Simulation summary

r2SCAN with HSE06 band edges run on rhombohedral BaTiO3 (space group R3m), Bi on Ba's site, in the growth that favours it most, with chemical potentials relative to the elements of 0 eV for Bi and -4.71 eV for Ba (remark: not checked against measurements) finished: formation energy with Fermi level at valence band top (charge +1) = -2.40 eV, formation energy with Fermi level in mid gap = -0.43 eV
r2SCAN+rVV10 with HSE06 band edges run on rock salt PbSe, Si_i defect, in the growth that favours it most, with chemical potentials relative to the elements of 0 eV for Si (remark: a lower state may be missing; not checked against measurements) finished: formation energy with Fermi level at valence band top (charge +4) = 0.44 eV, formation energy with Fermi level at valence band top (charge +2) = 1.29 eV, formation energy with Fermi level in mid gap = 1.88 eV
r2SCAN with HSE06 band edges run on MgAl2O4 spinel, P_i defect, in the growth that favours it most, with chemical potentials relative to the elements of 0 eV for P (remark: a lower state may be missing; the guest may have taken a host atom's site; not converged with the cell's size; not checked against measurements) finished: formation energy with Fermi level at valence band top (charge -3) = 24.56 eV
r2SCAN+rVV10 with HSE06 band edges run on 2H-MoTe2, Be_Mo defect, in the growth that favours it most, with chemical potentials relative to the elements of -0.92 eV for Be and -0.92 eV for Mo (remark: not converged with the cell's size; not checked against measurements) finished: formation energy with Fermi level at valence band top (charge 0) = 3.04 eV, formation energy with Fermi level in mid gap = 3.04 eV
r2SCAN+rVV10 with HSE06 band edges run on ordered AlSb0.75As0.25 (space group P-43m, cubic), C_As defect, an ordered alloy, in the growth that favours it most, with chemical potentials relative to the elements of 0 eV for C and -0.82 eV for As (remark: not checked against measurements) finished: formation energy with Fermi level at valence band top (charge 0) = 2.12 eV, formation energy with Fermi level at valence band top (charge -1) = 2.20 eV, formation energy with Fermi level in mid gap = 1.49 eV
HSE06 run on trigonal YOF, Cr_i defect, with the pure elements as reservoirs (remark: a lower state may be missing; a hybrid suits this metal reservoir poorly; not checked against measurements) finished: formation energy with Fermi level at valence band top (charge 0) = 6.38 eV, formation energy with Fermi level at valence band top (charge -1) = 12.63 eV, formation energy with Fermi level at valence band top (charge -2) = 18.92 eV
r2SCAN+rVV10 with HSE06 band edges run on galena (PbS) (space group Fm-3m), Mg on Pb's site, in the growth that favours it most, with chemical potentials relative to the elements of -2.06 eV for Mg and 0 eV for Pb (remark: not checked against measurements) finished: formation energy with Fermi level at valence band top (charge 0) = 0.53 eV, formation energy with Fermi level in mid gap = 0.53 eV
r2SCAN with HSE06 band edges run on ordered In0.25Al0.75As (space group P-43m, cubic), Sc_Al defect, an ordered alloy, in the growth that favours it most, with chemical potentials relative to the elements of -3.19 eV for Sc and -1.25 eV for Al (remark: not checked against measurements) finished: formation energy with Fermi level at valence band top (charge 0) = 1.34 eV, formation energy with Fermi level at valence band top (charge -1) = 3.73 eV, formation energy with Fermi level in mid gap = 1.34 eV